Computed values

Crystal & Space group & Case & Functional & Remark & Substitution energy E$_{sub}$ [eV] \\
\hline
Ga4As3Sb & Pmm2 & Sn substituting for As (site 1 of 2), 1 in 12 & r²SCAN+D3(BJ)-ATM & doubtful & 1.43 \\
monoclinic La-Co-Sn compound La$_3$Co$_2$Sn$_7$ & P2/m & nickel atom occupying a cobalt lattice site (Ni$_{\mathrm{Co}}$), 1/4 substitution & PBEsol & - & -0.41 \\
tetragonal gallium selenide (Ga$_2$Se$_3$) & I4$_1$md & chlorine atom occupying a selenium lattice site (Cl$_{\mathrm{Se}}$) (3-fold site), 1/24 substitution & r2SCAN & doubtful & 1.13 \\
trigonal Sc$_3$AsS$_2$ & P$\bar{3}$m1 & silicon atom occupying an arsenic lattice site (Si$_{\mathrm{As}}$), 1/4 substitution & r²SCAN+SOC & - & 1.66 \\
trigonal lithium barium tantalum oxide (LiBa$_3$Ta$_2$O$_9$) & P$\bar{3}$m1 & niobium atom occupying a tantalum lattice site (Nb$_{\mathrm{Ta}}$), 1/6 substitution & r²SCAN+SOC & doubtful: it includes the strain energy of another functional's geometry & 0.66 \\
rhombohedral potassium metaniobate & - & Rb-for-K substitution, 1/7 substitution & r²SCAN+rVV10 & - & 0.36 \\
Ga4AlP2Sb3 & R3m & Zn substituting for Ga (site 3 of 4), 1 in 16 & MACE-MPA-0 (machine-learned potential) & - & 0.10 \\
cubic U-Ga compound UGa$_3$ & Pm$\bar{3}$m & cadmium atom occupying a gallium lattice site (Cd$_{\mathrm{Ga}}$), 1/24 substitution & HSE06 & - & 0.61 \\
rhombohedral Ca-Rh-Al compound Ca$_2$RhAl$_3$ & R$\bar{3}$m & lanthanum atom occupying a calcium lattice site (La$_{\mathrm{Ca}}$), 1/8 substitution & r²SCAN+SOC & - & -0.25 \\
trigonal zirconium titanium sulfide (Zr$_2$TiS$_6$) & P$\bar{3}$m1 & phosphorus atom occupying a sulfur lattice site (P$_{\mathrm{S}}$) (site 2 of 3), 1/24 substitution & MACE-MPA-0+D3(BJ) (machine-learned potential) & - & 2.39 \\
tetragonal Pt-Cu-Al compound Pt$_2$CuAl & P4/mmm & nickel atom occupying an aluminum lattice site (Ni$_{\mathrm{Al}}$), 1/8 substitution & PBEsol & - & 2.47 \\
cubic V-Co compound V$_3$Co & Pm$\bar{3}$n & rhodium atom occupying a cobalt lattice site (Rh$_{\mathrm{Co}}$), 1/8 substitution & AM05 & doubtful: it includes the strain energy of another functional's geometry & -0.35 \\
alpha-Zn$_3$V$_2$O$_8$ & - & rhenium atom occupying a vanadium lattice site (Re$_{\mathrm{V}}$), 1/4 substitution & LDA & doubtful: it includes the strain energy of another functional's geometry & 4.92 \\
tetragonal Pt$_3$Al & P4/mbm & calcium atom occupying a platinum lattice site (Ca$_{\mathrm{Pt}}$) (site 3 of 3), 1/24 substitution & r2SCAN & doubtful: a label or description may not fit the structure that was computed & -0.26 \\
trigonal Pt-In compound Pt$_2$In$_3$ & P$\bar{3}$m1 & sodium atom occupying an indium lattice site (Na$_{\mathrm{In}}$) (6-fold site), 1/18 substitution & r2SCAN & doubtful & 0.24 \\
tetragonal SrMoO$_4$ & - & erbium atom occupying a molybdenum lattice site (Er$_{\mathrm{Mo}}$), 1/4 substitution & PBEsol & doubtful & 4.44 \\
Cu-Bi compound CuBi & - & germanium atom occupying a bismuth lattice site (Ge$_{\mathrm{Bi}}$) (11-fold site) in a sheet, 1/16 substitution & HSE06 & doubtful & 0.69 \\
orthorhombic LaTiO$_3$ & - & strontium atom occupying a lanthanum lattice site (Sr$_{\mathrm{La}}$), 1/8 substitution & r²SCAN+SOC & - & -0.30 \\
Ti$_3$AlC$_2$ MAX phase & - & germanium atom occupying a carbon lattice site (Ge$_{\mathrm{C}}$), 1/16 substitution & r²SCAN+SOC & - & 4.18 \\
HgPo & P3121 & Ga substituting for Hg, 1 in 12 & PBEsol & - & 0.08 \\
rhombohedral magnesium lead tin sulfide (MgPb$_2$Sn$_2$S$_5$) & R3m & phosphorus atom occupying a sulfur lattice site (P$_{\mathrm{S}}$) (site 3 of 5), 1/15 substitution & PBEsol & - & 1.60 \\
δ′-NbN & - & tungsten atom occupying a niobium lattice site (W$_{\mathrm{Nb}}$), 1/18 substitution & HSE06 & doubtful: it includes the strain energy of another functional's geometry & 2.20 \\
orthorhombic ordered Ge$_{0.5}$Si$_{0.5}$O$_2$ & Cmmm & phosphorus atom occupying an oxygen lattice site (P$_{\mathrm{O}}$) (next to 2 Ge and 1 Si), 1/32 substitution & SevenNet-0+D3(BJ) (machine-learned potential) & - & 7.36 \\
hexagonal strontium hafnium nitride (SrHf$_3$N$_4$) & P6$_3$/mmc & oxygen atom occupying a nitrogen lattice site (O$_{\mathrm{N}}$) (6-fold site), 1/24 substitution & MACE-MPA-0 (machine-learned potential) & - & -1.38 \\